Computed values

| compound | symmetry | case | method | remark | energy of substitution [eV] |
|---|---|---|---|---|---|
| Y4C2Te | P21/m | I substituting for Te, 1 in 4 | HSE06 hybrid DFT | - | 1.29 |
| Li2YScSe4 | P2/m | Pb substituting for Sc, 1 in 4 | PET-OMat-S+D3(BJ) (machine-learned potential) | - | 3.90 |
| Nb9Mo7 | Pm-3m | lead on the molybdenum site (PbMo) (site 2 of 3), substituted fraction x = 1/14 | DFT (PBEsol) | - | 1.40 |
| Nb3Se4 | P63/m | Li substituting for Nb, 1 in 12 | r2SCAN meta-GGA | doubtful: it includes the strain energy of another functional's geometry | -0.04 |
| TaIrSi | P21/m | bismuth on the silicon site (BiSi) (next to 5 Ir and 4 Ta), substituted fraction x = 1/12 | DFT (PBEsol) | - | 4.62 |
| RbCuC2 | P42/mmc | B substituting for C, 1 in 16 | r2SCAN meta-GGA | doubtful | 2.32 |
| Hf4InN3 | P63/mmc | phosphorus on the nitrogen site (PN) (site 2 of 2), substituted fraction x = 1/18 | SevenNet-l3i5 (machine-learned potential) | - | 1.44 |
| MgZnO2 | Cmmm | nitrogen on the oxygen site (NO) (site 3 of 4), substituted fraction x = 1/12 | SevenNet-0 (machine-learned potential) | - | 4.33 |
| Ag2Cu3Al8 | Cmmm | indium on the silver site (InAg), substituted fraction x = 1/4 | vdW-DF-C09 | doubtful: it includes the strain energy of another functional's geometry | 1.05 |
| CsRbTe3 | Cc | antimony on the tellurium site (SbTe) (5-fold site), substituted fraction x = 1/18 | DFT (PBEsol) | - | 0.56 |
| Rb2InBiBr6 | R3 | Sr substituting for Rb (site 1 of 2), 1 in 6 | r2SCAN meta-GGA | - | -0.26 |
| TiSi2 (titanium disilicide) | P3212 | silver on the silicon site (AgSi), substituted fraction x = 1/18 | r2SCAN meta-GGA | - | 2.51 |
| SnPtS3Se | C2/m | Al substituting for Pt, 1 in 8 | DFT-LDA | doubtful: it includes the strain energy of another functional's geometry | -0.80 |
| InGa2PAs2 | Cm | tellurium on the arsenic site (TeAs) (next to 3 Ga and 1 In), substituted fraction x = 1/12 | r²SCAN+D4 | doubtful | 1.13 |
| Ca2Y3S6 | C2/m | nitrogen on the sulfur site (NS) (site 2 of 2), substituted fraction x = 1/18 | DFT (PBEsol) | - | 1.58 |
| Ta2NbMo5 | I4/mmm | titanium on the niobium site (TiNb), substituted fraction x = 1/4 | DFT (PBEsol) | - | -0.01 |